DFT results

crystal, system, functional, remark, e33 [C m⁻²], e31 [C m⁻²], e32 [C m⁻²], e15 [C m⁻²], e24 [C m⁻²]
polar Pca2₁ HfO2 with anion-site N at 3.12% and charge-compensating O vacancies at 1.56% of the O sites, "Hf32O61N2 supercell, +2% biaxial strain in the (001) film plane, monodomain, long axis in direction 1 and fluorite-referenced polarization in direction 3", DFT (LDA), not checked against measurements, -1.70, -1.96, -1.39, -0.36, 0.53